Calculated properties

According to PBEsol, a neutral Ni vacancy in Ni3Sn (space group P63/mmc) (24-atom cell, Sn-rich) has an E_form of 0.65 eV.
According to optB88-vdW, O8SiTiZr2 (space group No. 12) has an electron effective mass of 1.03 m_0.